Computed values

Crystal & Case & Functional & Result \\
\hline
dicobalt hexacarbonyl tert-butylacetylene adsorbed on Si(100)-(2×1), with one H on each dimer atom & 0.42 intact molecules per nm² & r2SCAN+rVV10 & shortest adsorbate-surface H···H contact (non-bonded) 2.07 angstrom \\
Hf(NEtMe)4 adsorbed on 4H-SiC(0001), with one H on each top Si atom & coverage 0.64 per nm², intact & r2SCAN+rVV10 & shortest adsorbate-surface H···H contact (non-bonded) 2.31 angstrom; largest Hf-N bond length change upon adsorption 0.016 angstrom \\